{"formula": "gas-phase reaction SiCl3(NHEt) → SiCl3(NH2) + C2H4", "xc": "r2SCAN-D4//PBE0-D3(BJ)", "remark": "not checked against measurements", "single-step barrier height in enthalpy at 298 K [kJ mol⁻¹]": 282.9}
{"formula": "reduced-density amorphous InGaZnO₄ (ρ = 5.53 g cm⁻³)", "case": "O atom (bonded to 2 Ga and 1 Zn; 3.95 Å from the defect) at interstitial H (charge +1; as a hydroxyl; nearest metals Zn at 2.5 Å, In at 2.6 Å, Zn at 2.6 Å, Ga at 2.7 Å and Zn at 2.9 Å)", "xc": "r2SCAN", "remark": "such values missed their lab check; a learned potential made the glass; the structure isn't a minimum in HSE06; includes a lasting rearrangement of the glass", "¹⁷O C_Q [MHz]": 5.44, "η (EFG)": 0.09}
{"formula": "interstitial Sn impurity in hydrogenated silicon carbonitride dielectric (amorphous SiCN:H, [H] = 39 at.%)", "case": "charge +1, mean over cells' lowest sites", "xc": "r2SCAN", "remark": "this method missed its lab check; the glass is a bond-switching model", "d_min(Sn–X), X = any neighbouring atom [Å]": 2.30}
{"formula": "Kr + Cd system (two neutral atoms in free space)", "case": "lowest electronic state found, spin-unrestricted", "xc": "scalar-relativistic MP2", "remark": "unlike r2SCAN's", "net number of unpaired spins at a separation of 0.6 Å": 0.00, "net number of unpaired spins at a separation of 0.7 Å": 0.00}
{"formula": "cubic BAs", "sg": "F4̄3m, #216", "case": "Se_As, charge +1, no free-carrier scattering, 1e20 defects/cm³", "xc": "PBEsol (partly with r2SCAN force constants) + T-matrix and Boltzmann transport", "remark": "the same calculation in r2SCAN missed its lab check on dopants that give free carriers", "average phonon-defect scattering rate at 1.5 THz due to the mass difference only [ns⁻¹]": 0.00077, "average phonon-defect scattering rate at 2 THz due to the mass difference only [ns⁻¹]": 0.0027, "average phonon-defect scattering rate at 3 THz due to the mass difference only [ns⁻¹]": 0.019, "average phonon-defect scattering rate at 4 THz due to the mass difference only [ns⁻¹]": 0.13, "average phonon-defect scattering rate at 6 THz due to the mass difference only [ns⁻¹]": 0.53, "average phonon-defect scattering rate at 8 THz due to the mass difference only [ns⁻¹]": 0.81}
{"formula": "amorphous Si₂N₂O surface model with NH₂, OH and NH groups at respective areal densities of 1.7, 3.4 and 3.4 nm⁻²", "case": "reaction N-H* + SiH3Me → N-SiH2Me* + H2 (SiH3Me = methylsilane), 1.18 nm² cell", "xc": "r2SCAN+rVV10", "remark": "one patch of a glass that a learned potential made; the slab has a lower form", "atoms-in-molecules (AIM) charge of the reacting N atom at the transition state [e]": -1.74, "atoms-in-molecules (AIM) charge of the reacting Si atom at the transition state [e]": 2.85}
{"formula": "cubic W", "sg": "Im3̄m, #229", "case": "Sc on W's site at the 1/2⟨111⟩ edge dislocation, Burgers vector 1/2⟨111⟩, line along ⟨112⟩, glide plane (110), one defect per 7.7 Å of line", "xc": "RPBE on PBEsol geometries", "remark": "the same calculation in r2SCAN missed its lab check", "defect–dislocation binding energy, positive for attraction [eV]": 1.09}
{"formula": "Ir(CH₂CHCH₂)₂ + O → Ir(CH₂CHCH₂)(CH₂CHCH) + OH reaction with all species adsorbed on Ir(211)", "xc": "RPBE//rev-vdW-DF2", "remark": "this method puts whole depositions too far uphill", "energy change of the surface reaction, each species adsorbed on its own [eV]": -0.03}
{"formula": "intermediate in the aqueous oxidation of the Si-C bond of Si(OH)3-CH2SiH3 (a cluster model of SiC or SiCO) by H2SO5", "case": "3 further explicit waters, etchant at 1 mol/L, its parts already together, multistep oxidation; at this point: adduct", "xc": "ωB97M-V/SMD//B3LYP-D4", "bond order (Wiberg) of the Si–C linkage to the departing fragment": 0.76, "charge of the central Si in Knizia's intrinsic atomic orbital scheme [e]": 1.78, "IAO atomic charge on the departing C atom [e]": -1.12}
{"formula": "the reaction SiHBr3* → SiHBr2* + Br* on Si-terminated hexagonal MoSi2(10-11)", "xc": "r2SCAN+rVV10//rev-vdW-DF2", "remark": "not checked against measurements; the surface itself rearranges", "energy change of the surface reaction, each species adsorbed on its own [eV]": -1.26}
{"formula": "solid Zn(tmeda)(C3H9SeSi)2 (C3H9SeSi has SMILES C[Si](C)(C)[Se-])", "case": "molecular crystal, space group P21/c, 4 formula units per primitive cell, an ordered model of a disordered crystal", "xc": "rev-vdW-DF2", "ρ [g/cm3]": 1.478, "unique-axis lattice constant [Å]": 14.233}
{"formula": "V_O near the a-Al₂O₃/β-Ga₂O₃(2̄01) interface", "case": "1.1 Å into the amorphous Al2O3 from interface 1, total charge 0, reaction: the O vacancy + H2 → 2 H on its cations", "xc": "HISS", "remark": "one path at one site in one model; not checked against measurements", "ΔE_IS vs. neutral site + H₂(g) [eV]": 1.40, "TS energy referenced to the separated reactants, neutral site and gas-phase H₂ [eV]": 1.82, "final-state energy on the reaction path, measured from the unreacted neutral site and isolated H₂ [eV]": -0.99}
{"formula": "Si₄₀O₄₀N₁₈C₁₀H₁₄ model of amorphous SiOCN with 11 at.% hydrogen", "case": "one CO molecule", "xc": "r2SCAN+rVV10", "remark": "not checked against measurements; the glass is a bond-switching model; for the intact gas, which may also react with the glass", "incorporation energy at the lowest-energy site (relative to the isolated gas species, negative if bound, median of 5 supercells) [eV]": -0.36, "median of the minimum-energy-site solution energies of 5 cells (ZPVE included, free gas as reference, negative means bound) [eV]": -0.33}
{"formula": "the reaction Si2Cl6* → SiCl2SiCl3* + Cl* on Si-terminated NbSi2(10-12)", "xc": "RPBE//rev-vdW-DF2", "remark": "not checked against measurements", "energy change of the surface reaction, each species adsorbed on its own [eV]": -0.79}
{"formula": "NH₂⁻ formation from SnH₂(NH₂)₂ by gas-phase DEA with loss of neutral SnH₂(NH₂)", "xc": "B2GP-PLYP-D3(BJ)//ωB97X-D3(BJ)", "remark": "not checked against measurements", "minimum energy thermochemically required for the reaction at 0 K [eV]": 2.46}
{"formula": "SrAu2Si2", "sg": "I4/mmm", "case": "r2SCAN structure", "xc": "r2SCAN with spin–orbit coupling", "areal ballistic conductance for transport normal to the (001) plane [×10¹⁵ S/m²]": 0.543, "areal ballistic conductance for transport normal to the (100) plane [×10¹⁵ S/m²]": 0.504, "areal ballistic conductance for transport normal to the (110) plane [×10¹⁵ S/m²]": 0.486, "areal ballistic conductance for transport normal to the (101) plane [×10¹⁵ S/m²]": 0.508, "areal ballistic conductance for transport normal to the (111) plane [×10¹⁵ S/m²]": 0.490}
{"formula": "rutile TiO₂ codoped with 1 Sc_Ti and 1 Sb_Ti per 8 f.u.", "case": "lowest arrangement found, stress-free, space group C2/m", "xc": "r2SCAN+rVV10", "remark": "not checked against measurements", "Sb effective coordination number": 6, "maximum displacement of antimony atoms from their ideal sites [Å]": 0.00, "avg. bond distance for Sc [Å]": 2.072, "minimum first-shell bond length R_min of Sc [Å]": 2.052, "Sc effective coordination number": 6, "maximum displacement of scandium atoms from their ideal sites [Å]": 0.00}
{"formula": "germanium dangling bond back-bonded to three germanium atoms near the interface of GeO₂ with Ge(001)", "case": "1.5 Å into the Ge from interface 2, total charge 0, reaction: Ge• + H2O → Ge-OH + H", "xc": "RPBE", "remark": "one path at one site in one model; the released atom ends up bonded, not free; an end point may not be fully relaxed; the path dips below its end; not checked against measurements", "energy change from the isolated neutral dangling bond and gaseous H₂O to the final state [eV]": 1.73}
{"formula": "conversion of adsorbed MoO₂(NH₃)Cl to adsorbed MoO₂(HCl)(NH₂) on Mo/N-terminated β-Mo₂N(001)", "xc": "harmonic transition-state theory on RPBE//rev-vdW-DF2", "remark": "a bond is so stretched that an adsorbate may be little more than its pieces; only an estimate, as no saddle converged", "common logarithm of the rate constant of the back reaction in s⁻¹ at 300 °C": 11.9}
{"formula": "the gas-phase oxidative addition Rh(EtCp) + SiH4 → RhH(EtCp)(SiH3)", "xc": "ωB97M-V//ωB97X-D3(BJ)", "remark": "this method missed its lab check on transition metals' reaction enthalpies", "H(products) − H(reactants) at 298 K [kJ mol⁻¹]": -190.3, "reaction Gibbs free energy (T = 100 °C, p = 1 bar) [kJ mol⁻¹]": -127.8, "reaction Gibbs free energy (T = 200 °C, p = 1 bar) [kJ mol⁻¹]": -111.0, "reaction Gibbs free energy (T = 300 °C, p = 1 bar) [kJ mol⁻¹]": -94.4, "reaction Gibbs free energy (T = 400 °C, p = 1 bar) [kJ mol⁻¹]": -77.9}
{"formula": "unsupported 8-cation-layer HfO₂ (100) slab cleaved from the tetragonal P42/nmc phase", "case": "indexed on a 3.6 × 3.6 × 5.2 Å cell, with 3 × (O replaced by 2 F) on each face per 37 Å² cell", "xc": "PBEsol on r2SCAN+rVV10 geometries", "remark": "not checked against measurements", "parent-crystal ΔE vs. bulk monoclinic (P21/c) [meV per cation]": 134.8}
{"formula": "cubic PtAl", "sg": "P2₁3, #198", "case": "off-center O on Al's site", "xc": "PBEsol + defect scattering theory", "remark": "not checked against measurements; only the initial slope, as a whole at.% may add far less; spin-orbit coupling would change it", "dρ_0/dc (c → 0) [μΩ cm per at.%]": 140}
{"formula": "gaseous CuH", "case": "name: copper monohydride", "xc": "r2SCAN-D4//ωB97X-D3(BJ)", "remark": "not checked against measurements", "vertical ionization potential [eV]": 9.46, "first adiabatic ionization energy [eV]": 9.46, "VEA [eV]": 0.56, "electron affinity (adiabatic) [eV]": 0.58, "vertical detachment energy (VDE) of the anion [eV]": 0.64}
{"formula": "bare Mo(110)", "case": "ordered monolayer of the phosphonic acid C12H24F3O3P (R-PO(OH)2 → RPO3H* + ½ H2, R = 12,12,12-trifluorododecyl), 4.77 molecules per nm², 1 per cell", "xc": "optB88-vdW on rev-vdW-DF2 geometries", "remark": "not checked against measurements", "per-molecule reaction energy ΔE_r (from the uncoated surface and gaseous reactant, ΔE_r < 0 favorable) [eV]": -4.35}